DFT results

| crystal | space group | system | functional | remark | result |
|---|---|---|---|---|---|
| RuPdSi4 | R-3m | neutral N interstitial, 24-atom cell | LAK | - | density of states N(E) averaged over approximately EF ± 0.4 eV 0.250 states/eV per atom |
| tetragonal SrZnSb2 | P4/nmm | - | rev-vdW-DF2 | doubtful | density of states N(E) averaged over approximately EF ± 0.4 eV 0.175 states/eV per atom |
| Zr2Sn | P4/nmm | Bi substituting for Sn, 1 in 8 | r²SCAN+D3(BJ)-ATM+SOC | - | density of states N(E) averaged over approximately EF ± 0.4 eV 0.751 states/eV per atom |
| monoclinic Sc6As2SeS3 | C2 | - | HSE03 | - | density of states N(E) averaged over approximately EF ± 0.4 eV 0.379 states/eV per atom; E_mix (ref. Sc3AsSe2 and Sc3AsS2, both Immm) 1.439 meV/atom |
| cubic Y3PbC | Pm-3m | point defect Ge_Pb, substituted fraction x = 1/8 | PBEsol | - | density of states N(E) averaged over approximately EF ± 0.4 eV 0.427 states/eV per atom |
| triclinic GaAl5N3As3 | P1 | point defect V_Al× (next to 5 As), calculated in a cell of 24 atoms | HSE06 | - | density of states N(E) averaged over approximately EF ± 0.4 eV 0.128 states/eV per atom |
| tetragonal RuSn2 | I4/mcm | point defect Ti_Sn, substituted fraction x = 1/16 | PBEsol | - | density of states N(E) averaged over approximately EF ± 0.4 eV 0.644 states/eV per atom |
| monoclinic Co2Hf3Si4 | C2/m | - | HSE06 | - | density of states N(E) averaged over approximately EF ± 0.4 eV 0.376 states/eV per atom |
| hexagonal MoAl5 | P6_322 | point defect Ge_Al (site 2 of 3), substituted fraction x = 1/30 | TM | - | density of states N(E) averaged over approximately EF ± 0.4 eV 0.206 states/eV per atom |
| rhombohedral Sc4RhZnGa2 | R-3m | point defect Ga_Rh×, calculated in a cell of 32 atoms | PBEsol | - | density of states N(E) averaged over approximately EF ± 0.4 eV 0.553 states/eV per atom |
| rhombohedral Au2CuIn2Sn | R3m | - | HISS | - | density of states N(E) averaged over approximately EF ± 0.4 eV 0.293 states/eV per atom |
| tetragonal Ti3Sb | I4/mcm | - | r2SCAN | - | density of states N(E) averaged over approximately EF ± 0.4 eV 0.979 states/eV per atom |